First-principles data

Experiment gives unstrained ZnS (wurtzite, P63mc) a hole mass of 0.6 m_e. PBEsol predicts that 15R-zinc(II) sulfide (+1.5% uniaxial strain along [0001]) has a directionally averaged hole effective mass (harmonic mean) of 0.420 m_e, a strain energy of 1.554 meV atom⁻¹ and a uniaxial stress σ (positive in tension) of 1.882 GPa.

MVS predicts that monoclinic Ag$_2$HgSiOTe$_3$ (space group No. 8) has a directionally averaged hole effective mass (harmonic mean) of 0.506 m_e.